First-principles data

PBE0-D3(BJ)//ωB97X-D3(BJ) gives the reactant complex of the gas-phase protolysis TaI5 + HN(CH3)2 → Ta(N(CH3)2)I4 + HI (singlet) (remark: not checked against measurements) an enthalpy relative to the separated reactants at 298 K of -107.4 kJ/mol.
rev-vdW-DF2 predicts that an ordered monolayer of the phosphonic acid C8H19O3P (R-PO(OH)2 → RPO3* + H2, R = octyl) on bare Ir(111) substrate (4.49 molecules per nm², 2 per cell) (remark: not checked against measurements) has a φ (uncoated substrate) of 5.79 eV.
rev-vdW-DF2 predicts that an ordered monolayer of the amine C6H7N (R-NH2 → RNH2*, R = phenyl) on bare Cu(100) substrate (3.94 molecules per nm², 2 per cell) (remark: not checked against measurements) has a φ (uncoated substrate) of 4.82 eV.
r2SCAN + T-matrix and Boltzmann transport gives interstitial Ta in wurtzite GaN (space group P63mc) (charge +3, no free-carrier scattering, averaged over directions) (remark: this method missed its lab check on dopants that give free carriers; the defect's scattering is probably a little low) a lattice thermal conductivity at 300 K for a defect concentration of 1 × 10¹⁷ cm⁻³ of 237 W/mK, a lattice thermal conductivity at 300 K for a defect concentration of 1 × 10¹⁸ cm⁻³ of 218 W/mK, a 300 K lattice thermal conductivity at a defect density of 1E19 cm-3 of 146 W/mK and a lattice thermal conductivity (LTC) with 1 × 10^20 defects/cm^3 at T = 300 K of 47.9 W/mK.
ωB97X-D3(BJ) predicts that the gas-phase abstraction Pt(CH3)2(cod) + NH2 → Pt(CH2)(CH3)(cod) + NH3 (cod: 1,5-cyclooctadiene) has a first reactant's reacting C–H bond length of 1.10 angstrom, a first-reactant Mayer bond order for the C–H bond that undergoes reaction of 0.96, a first reactant's Hirshfeld charge on platinum of 0.36 e and a q(C) at the reaction center of reactant 1 (Hirshfeld) of -0.27 e.
r²SCAN predicts that an O atom (bonded to 2 Ga and 1 Zn; 3.94 Å from the defect) at an O vacancy (charge +2; the missing O was bonded to 1 Ga and 3 Zn; nearest metals Zn at 2.3 Å, Zn at 2.8 Å, Zn at 3.3 Å, Zn at 3.3 Å and Zn at 3.6 Å) in amorphous oxide of Ga and Zn in the atomic ratio 1:2 (remark: not checked against measurements; a learned potential made the glass; includes a lasting rearrangement of the glass; without the cell's charged background, about 0.2 eV higher per unit of positive charge; with the core hole its sign may differ) has an O 1s XPS binding energy shift (initial-state approximation) referenced to the mean of all O sites in the defect-free film of 0.13 eV and an initial-state oxygen 1s core-electron binding energy minus that of the same atom without the defect of -0.12 eV.
optB88-vdW//rev-vdW-DF2 predicts that the reaction Si2H6* → 2 SiH3* on Ru/Si-terminated CsCl-type RuSi(110) precovered with 6.2 CO per nm² (0.97 nm² cell) (remark: the same calculation in rev-vdW-DF2 missed its lab check on clean surfaces' barriers) has a reverse activation barrier from the separately adsorbed products of 2.05 eV, an apparent activation barrier, referenced to the gas-phase reactant of 0.12 eV and a ΔETS relative to the clean surface (gas-phase reference for both) of 1.81 eV.
HSE gives silver at the silicon position in α-quartz O₂Si (space group P3₂21, trigonal) (net spin 1 μB at charge -2 and 0 μB at charge -3, in a metastable form at charge -3) (remark: an unsure charge correction; one vibration describes it poorly; such values missed their lab check) a Huang–Rhys factor S for relaxation in charge state -2 from the geometry of charge state -3 of 70, an energy of the effective phonon mode at charge -2, 1D configuration coordinate for the -2/-3 transition of 21 meV, a Huang–Rhys factor S for relaxation in charge state -3 from the geometry of charge state -2 of 40 and an energy of the effective phonon mode at charge -3, 1D configuration coordinate for the -2/-3 transition of 31 meV.
binary-encounter-Bethe (BEB) theory on Hartree-Fock orbitals with an ωB97M-V threshold gives gaseous Al(OAc) (name: (acetato)aluminium) (remark: this method missed its lab check) a maximum total electron-impact ionization cross section of 9.64 Å².
rev-vdW-DF2 with HSE06 band edges gives Cl on O's site in cubic La2O3 (space group Ia-3) (with the pure elements as reservoirs) (remark: not converged with the cell's size; not checked against measurements) a defect formation energy E^f for a mid-gap Fermi level of 1.78 eV and an energetically most favorable charge state, Fermi level halfway between VBM and CBM of 1 e.
optB86b-vdW on r2SCAN geometries predicts that Al solute in hexagonal NTa (space group P6̄2m, hexagonal) (rich limits set by the pure elements or spontaneous vacancies, ignoring other compounds) (remark: not checked against measurements; may not be converged with the cell's size; this route is in doubt) has a Ta-rich equilibrium activation enthalpy of interstitial diffusion, with its most stable site as the zero of energy of 8.19 eV and a N-rich equilibrium activation enthalpy of interstitial diffusion, with its most stable site as the zero of energy of 10.87 eV.
PBEsol ΔSCF on r2SCAN+rVV10 geometries predicts that a C atom (in C4H10O3P; bonded to 2 H, C and P) of reacted BuPO3H2 (split into C4H10O3P (on Ti) and H (on Ti)) on clean (100) surface of TiN (coverage 0.56 per nm²) (remark: not checked against measurements; other products may be lower; the hole is probably overscreened in this small cell; a charge-transfer final state, so the main line may lie higher) has a core-level C 1s binding-energy shift (relative to C bonded to 2 H, C and P in gaseous BuPO3H2, after adding the adsorbate-free surface's work function) of -2.15 eV.